DFT results

When the gas-phase dissociative electron attachment e⁻ + Si(iPr)Cl3 → Si(iPr)Cl2⁻ + Cl is calculated with r2SCAN-D4//ωB97X-D3(BJ) (remark: not checked against measurements), the minimum energy thermochemically required for the reaction at 0 K is 2.65 eV. When the gas-phase dissociative electron attachment e⁻ + SnH(NMe2) → Sn(NMe2)⁻ + H is calculated with B2GP-PLYP-D3(BJ)//ωB97X-D3(BJ) (remark: not checked against measurements), the minimum energy thermochemically required for the reaction at 0 K is 2.04 eV. We ran r2SCAN+rVV10 on a wurtzite-structured AlN(0001) thin film with zirconium-terminated ZrB2(0001) top and bottom electrodes shorted together (8 cation layers thick, AlB2-type ZrB2 strained to match the film, abrupt interfaces, single domain) (remark: the same calculation in HSE06 missed its lab check) and found that its electron barrier Φe at the interface with negative bound polarization charge is 0.69 eV, its electron Schottky barrier height with polarization pointing toward the interface is 2.84 eV, its p-type SBH (polarization away from the interface) is 4.29 eV and its Φp (P pointing toward the interface) is 2.15 eV. We ran RPBE ΔSCF on r2SCAN+rVV10 geometries on a surface Ni atom (bonded to 4 Si, and to Cl of the adsorbate; 0.2 Å above the adsorbate-free surface's top heavy atom; one of 2 alike) beside reacted MoOCl4 (split into Cl3MoO (on Ni and Si) and Cl (on Si)) on clean (010) face of orthorhombic NiSi (Pnma, shortest axis b) (surface coverage 0.89 nm⁻²) (remark: its lab check passed, but had no case like this; the thin slab distorts; the surface is metastable, as it has a lower form; other products may be lower) and found that its Ni 2p3/2 core-level shift with respect to the substrate line is -0.88 eV. We ran ωB97X-D3(BJ) on gaseous SiHCl3⁻ (doublet, anion of: trichlorosilane (TCS)) and found that its Si partial atomic charge (Hirshfeld) is 0.10 e, its H partial atomic charge (Hirshfeld) is -0.11 e, its least positive Hirshfeld partial charge among the chlorine atoms is -0.37 e, its Hirshfeld charge of the most positive chlorine atom is -0.25 e, its Hirshfeld Nα − Nβ for the Si atom is 0.57 and its Hirshfeld Nα − Nβ for the H atom is 0.03. We ran DFT-LDA on layered hexagonal AlN co-doped with 12.5 cat% Ca and 12.5 cat% Ge, held flat (relaxed lattice parameters and positions (zero stress), one Al36Ca6Ge6N48 SQS, no configurational averaging) (remark: not checked against measurements) and found that its cell parameter a is 3.360 Å and its c is 4.240 Å. We ran CCSD(T)//ωB97X-D3(BJ) on the gas-phase ion-pair formation e⁻ + HfCpH3 → HfH3⁺ + Cp⁻ + e⁻ (remark: not checked against measurements) and found that its minimum energy thermochemically required for the reaction at 0 K is 10.52 eV. We ran TASK on an O vacancy with added N near the interface of amorphous Al2O3 on amorphous In3GaZn2O8 (0.4 Å into the amorphous Al2O3 from interface 2) (remark: one site in one model; includes a wider rearrangement of the stack; the same calculation in HSE06 missed its lab check) and found that its Fermi level above the amorphous In3GaZn2O8 VBM at which charge states +4 and +2 have equal formation energy is 0.60 eV and its Fermi level above the amorphous In3GaZn2O8 VBM at which charge states +2 and -1 have equal formation energy is 0.83 eV. We ran HISS on Ga on Si's site in α-quartz SiO2 in P3221 (net spin 1 μB at charge 0 and 0 μB at charge -1) (remark: such values missed their lab check) and found that its 0 K emission peak width (FWHM) for capture of a CBM electron by the 0 charge state is 0.74 eV. We ran DFT (PBEsol) on LuCoC2 in Amm2, no. 38 (r2SCAN-relaxed structure, a < b < c) and found that its ballistic conductance per unit area across the (001) plane is 0.319 ×10¹⁵ S/m², its ballistic conductance per unit area across the (100) plane is 0.502 ×10¹⁵ S/m², its ballistic conductance per unit area across the (010) plane is 0.282 ×10¹⁵ S/m², its ballistic conductance per unit area across the (110) plane is 0.443 ×10¹⁵ S/m², its ballistic conductance per unit area across the (101) plane is 0.471 ×10¹⁵ S/m² and its ballistic conductance per unit area across the (011) plane is 0.336 ×10¹⁵ S/m². When e + SnHCl2 → H + SnCl2+ + 2e (dissociative ionization, gas phase) is calculated with ωB97M-V//ωB97X-D3(BJ) (remark: not checked against measurements), the minimum energy thermochemically required for the reaction at 0 K is 10.99 eV. When one H trapped in an O vacancy in amorphous InGaZnO4 is calculated with HISS (remark: a learned potential made the glass; not checked against measurements), the standard deviation over sites of the reaction energy per H for filling the vacancy from H2 gas, charge state 0 empty and +1 filled, Fermi level at the CBM is 0.42 eV and the standard deviation over sites of the reaction energy per H for filling the vacancy from H2 gas, charge state +2 empty and +1 filled, Fermi level at the CBM is 0.47 eV. We ran RPBE//rev-vdW-DF2 on CH3O(ads) on Ru(0001) (simulation cell of 1.02 nm² in the surface plane) and found that its adlayer energy of formation normalized per adsorbate, 1.0 adsorbates per nm², reference gases CH4, H2O and H2 is 1.18 eV, its adlayer energy of formation normalized per adsorbate, 2.0 adsorbates per nm², reference gases CH4, H2O and H2 is 1.19 eV, its adlayer energy of formation normalized per adsorbate, 3.9 adsorbates per nm², reference gases CH4, H2O and H2 is 1.30 eV, its adlayer energy of formation normalized per adsorbate, 5.9 adsorbates per nm², reference gases CH4, H2O and H2 is 1.42 eV, its adlayer energy of formation normalized per adsorbate, 6.9 adsorbates per nm², reference gases CH4, H2O and H2 is 1.45 eV and its adlayer energy of formation normalized per adsorbate, 7.9 adsorbates per nm², reference gases CH4, H2O and H2 is 1.56 eV. When [GaCl6]³⁻ in aqueous solution (octahedral, S = 0) is calculated with B3LYP-D4/C-PCM with no outer waters, the zero-point energy is 14.0 kJ/mol, the Ga–L sym. str. harmonic freq. is 247 cm-1 and the CN_Ga is 6. When an O atom (bonded to 2 Ti at 1.76 to 2.13 Å and 1 Hf at 2.09 Å; 3.1 Å from the defect's centre; 2.0 Å into the monoclinic HfO2(010) from the electrode's outer plane) at Si on Hf's site (3.4 Å into the monoclinic HfO2(010) from the electrode's outer plane) in a stack of metal-insulator-metal stack of monoclinic (010) HfO2 with (001) TiN electrodes and an additional oxygen dose of 7.5 × 10¹⁴ atoms/cm² is calculated with r2SCAN ΔSCF (remark: atoms' shifts narrowly missed their lab check; one small model of the interface), the O 1s chemical shift relative to the same atom in the absence of the defect is 0.08 eV. When the reaction S-H* + MoO2Cl2 → S-MoO2Cl* + HCl (first ligand exchange) on Ge(100)-(2×1), with one SH and one H on each dimer, and every SH on the same side of the row (1.28 nm² cell) is calculated with HSE06-D3(BJ)//r2SCAN+rVV10 with a ωB97M-V cluster correction (remark: not checked against measurements), the E_ads before reaction (negative = bound) is -0.76 eV, the reaction energy with both reactants and products at infinite separation is -0.21 eV, the pre-desorption reaction energy, from separated reactants to adsorbed products is -0.31 eV and the ΔE_des of the gaseous product is 0.10 eV.